DFT results

Calculations on a surface Zn atom (bonded to 4 O; 1.3 Å below the adsorbate-free surface's top heavy atom; one of 2 alike) beside the adsorbed product of the step O-H* + Ti(OiPr)4 → O-Ti(OiPr)3* + iPrOH on hydroxylated wurtzite ZnO(0001) (5.6 bridging OH/nm²) (surface coverage 0.92 nm⁻²) with r²SCAN+rVV10 (remark: the slab has an unscreened polarization field; the product may have lower forms) yield a smallest bonded Zn–O distance of 1.96 angstrom and a largest bonded Zn–O distance of 2.10 angstrom.